* Sr₂Au₄Ga₃Al intermetallic (space group P-4m2, tetragonal): DFT-r2SCAN electronic DOS in a window of about ±0.4 eV centered on the Fermi energy 0.417 states/eV per atom
* Sc₄Ta₂B₃C (space group P1, triclinic): PET-OMat-S (machine-learned potential) bulk modulus 103 GPa